First-principles data

CaLaMnSnO6 in P1 | r2SCAN+U | pressure coefficient of the band gap dE_g/dP: -21.1 meV/GPa | calculated band-gap deformation potential dE_g/d ln V: 3.26 eV | calculated volume deformation potential of the minimum direct band gap: 2.54 eV | slope of ln(magnetic moment) vs. ln(volume): 0.21 | incompressibility K: 154 GPa